We ran HSE06 on r²SCAN geometries on an In atom (bonded to 5 O at 2.08 to 2.30 Å) in a-InGaZnO4 (quenched, defect-free, sample ID 8) (remark: such values missed their lab check, which had only other elements; a learned potential made the glass; the sign means little, as η is near 1) and found that its C_Q(¹¹⁵In) is -238 MHz.